Computed values

At the r2SCAN level, orthorhombic Sc₄SbS₃ in Pmm2 shows a formation energy of -1.78 eV/atom.
At the HSE06 level, tetragonal CrTi₂ in I4/mmm (under biaxial strain of +3% in the (001) plane) shows a theoretical band gap of 0.00 eV.
At the PBEsol level, tetragonal AgWHf in P4/nmm (remark: without LO-TO splitting) shows a highest zone-center phonon of 210 cm-1.
At the PET-OMat-S (machine-learned potential) level, trigonal Ni₂Ir₇ in P3̄1m shows a formation energy of 0.04 eV/atom.
At the r2SCAN level, orthorhombic AlTiO₃ in Pnma (under biaxial strain of +3% in the (001) plane) shows a theoretical band gap of 0.00 eV.
At the r2SCAN0 level, Hf2CN4 in P-3m1 (+2% biaxial strain in the (0001) plane) shows a theoretical smallest direct gap of 4.611 eV.
According to PBEsol, CoRh4 in I4/m (on the lattice of IrRh4) has a density of states within about 0.2 eV of the Fermi level of 1.448 states/eV per atom, a spin polarisation near the Fermi level of -3.54 %, a shear modulus (Hill average) of 129.6 GPa, a Young's modulus (Hill average) of 323.0 GPa, an elastic constant C11 of 362.9 GPa and an elastic constant C12 of 124.9 GPa.
At the PET-OMAD-S (machine-learned potential) level, tetragonal Pt₄V₃ in I4/mmm shows a lowest optical phonon at the zone centre (negative if imaginary) of 65.55 cm⁻¹.
According to LDA, Cu2SiSe4 in I-42m (+0.8% biaxial strain in the (110) plane) has a density of states within about 0.2 eV of the Fermi level of 0.802 states/eV per atom.
According to PET-OMat-S (machine-learned potential), tetragonal TiCdCu₂Te₄ in I4̄2m has a shear modulus (Hill average) of 12.18 GPa, a Young's modulus (Hill average) of 33.64 GPa, an elastic constant C11 of 56.73 GPa, an elastic constant C12 of 41.18 GPa, an elastic constant C13 of 42.00 GPa and an elastic constant C33 of 61.16 GPa.
According to LAK, In5GaAs3Sb3 in Pmm2 has an onset of strong absorption (10 per μm) of 1.793 eV, a reflectance at 589 nm of 36.93 %, a refractive index at 589 nm of 3.904, a refractive index at 193 nm of 1.005 and an extinction coefficient at 193 nm of 2.265.
According to TPSS, tetragonal ZnPt₃Sc₄ in P4/mmm (under biaxial strain of +1.6% in the (001) plane) has a density of states within about 0.2 eV of the Fermi level of 0.581 states/eV per atom.
At the HSE06 level, rhombohedral Ge₄OF₆ in R3 shows a theoretical smallest direct gap of 5.264 eV.
At the MACE-MPA-0 (machine-learned potential) level, tetragonal Ni₂Ta₃ in I4/mmm shows a volume of 15.2 Å³/atom.
According to PET-OMat-S (machine-learned potential), AgAl4 in R-3m has a volume of 16.6 Å³/atom.
At the HSE06 level, orthorhombic Ge₃SiC₂ in Imm2 shows a density of states within about 0.2 eV of the Fermi level of 0.148 states/eV per atom.
At the BEEF-vdW level, tetragonal ZnSr₄ in I4/mmm shows a volume of 45.2 Å³/atom.
According to LDA, Ba2TaO4 in I4/mmm (+1.6% uniaxial strain along [001]) has a density of states within about 0.2 eV of the Fermi level of 0.326 states/eV per atom.
At the rMS-RPBEl level, cubic DyLi₃ in Fm3̄m (remark: doubtful: the run may have ended in a false, metastable or unconverged electronic or spin state) shows a formation energy of 0.24 eV/atom.
At the PET-MAD-S 1.6 (machine-learned potential) level, CsBaHgBi in F-43m shows a lowest optical phonon at the zone centre (negative if imaginary) of 29.75 cm⁻¹.
At the mBEEF level, orthorhombic Zr₂Si in Pnma (under biaxial strain of +2.4% in the (001) plane) shows a theoretical band gap of 0.00 eV. Experimentally, unstrained Zr2Si (tetragonal, I4/mcm) has a band gap of 0 eV (metallic, no gap).
According to PBEsol, rhombohedral AlCr₂ScO₆ in R3 (remark: doubtful) has an electron effective mass of 2.33 m_e.
At the r2SCAN level, cubic Al₁₂NbTi₃ in Im3̄m shows a formation energy of -0.39 eV/atom.
According to PBE0, monoclinic CoAsO₄ in C2/m has a theoretical smallest direct gap of 5.137 eV.